Computed values

* (0001) Ni4MgO8 surface in R-3m, #166: band alignment (HSE06, as a correction to r²SCAN+U+rVV10) (remark: about 1.9 eV less on a face of like energy; a learned potential puts a cut that couldn't be used 0.11 J/m² lower) electron barrier height Φe from Si at the most stable surface calculated with HSE06 1.01 eV
* (100) VInF3 surface in Pm-3m, #221, against: Si: band alignment (HSE06, as a correction to r²SCAN+rVV10) (remark: from the mean of two faces 0.7 eV apart) electron barrier height Φe from Si at the most stable surface calculated with HSE06 2.51 eV, HSE06 valence band offset Ev(Si) − Ev(material) for the most stable surface -1.41 eV, HSE06 limiting injection barrier from Si -1.41 eV
* La2NiHfO6 in P21/c, (010) surface, against: Si: band alignment (HSE06, as a correction to r²SCAN+U+rVV10) (remark: about 1.2 eV more on a face of like energy) electron barrier height Φe from Si at the most stable surface calculated with HSE06 3.36 eV
* (100) ordered Cs1.5K0.5TeO3 surface in P-1, #2: band alignment (HSE06, as a correction to r²SCAN+rVV10) (remark: about 0.7 eV more on a face of like energy) electron barrier height Φe from Si at the most stable surface calculated with HSE06 3.60 eV
* (0001) K2BiBO6C surface in R-3m, #166, against: Si: band alignment (HSE06, as a correction to r²SCAN+rVV10) electron barrier height Φe from Si at the most stable surface calculated with HSE06 4.09 eV, HSE06 valence band offset Ev(Si) − Ev(material) for the most stable surface -0.70 eV, HSE06 limiting injection barrier from Si -0.70 eV
* (010) VInI3 surface in Cmcm, #63, against: Si: band alignment (HSE06, as a correction to r²SCAN+rVV10) electron barrier height Φe from Si at the most stable surface calculated with HSE06 1.82 eV, HSE06 valence band offset Ev(Si) − Ev(material) for the most stable surface -0.34 eV, HSE06 limiting injection barrier from Si -0.34 eV